DFT results

Calculations on YPd2Al (P63/mmc) ((0001) biaxial strain, ε = +1%) with r²SCAN+D3(BJ) yield a density of states within about 0.2 eV of the Fermi energy of 0.540 states/eV per atom, a strain-induced change in total energy of 2.122 meV/atom and an average in-plane stress (tensile positive) of 1.949 GPa.
Calculations on NbNi7 (Fm-3m) with LDA yield a density of states within about 0.2 eV of the Fermi energy of 1.335 states/eV per atom and a largest single-site spin moment (m_max) of 0.004 μB.
Calculations on AuSn4InSb4 (P2) (uniaxial [001] strain of -0.5%) with HSE06 (remark: doubtful) yield a density of states within about 0.2 eV of the Fermi energy of 0.424 states/eV per atom.
With PBEsol, we obtain for NaTiS2 (P-3m1) (P = 10 GPa) a density of states within about 0.2 eV of the Fermi energy of 0.455 states/eV per atom and an average Fermi velocity of 4.062 10⁵ m/s.